We ran HISS on CoIrNiRh (space group R3m, No. 160) and found that its DOS near EF (about ±0.2 eV) is 0.391 states/eV per atom, its spin polarisation in the vicinity of the Fermi level is -22.37 % and its largest single-site spin moment (m_max) is 2.294 μ_B.

When Sb substituting for Te in WMo3Se6Te2 (space group Pmm2) (1 in 4) is calculated with PBEsol+DMFT, the long-time d-shell moment in the paramagnet (maximum over sites) is 0.112 μ_B and the largest instantaneous d-shell moment m_inst is 1.770 μ_B.

When Ca2Ru2O7 (space group Fd-3m) is calculated with PBEsol+DMFT, the long-time d-shell moment in the paramagnet (maximum over sites) is 1.642 μ_B and the largest instantaneous d-shell moment m_inst is 2.216 μ_B.

We ran r²SCAN+SOC on a Hf_Nb center (15-fold site) in AlNb₅Sn₂ (space group C2/c, No. 15) (1 out of 20) (remark: doubtful: the cells may differ in a second way, such as a distortion that only some of them made, so their differences needn't come from the stated change) and found that its DOS near EF (about ±0.4 eV) is 0.581 states/eV per atom.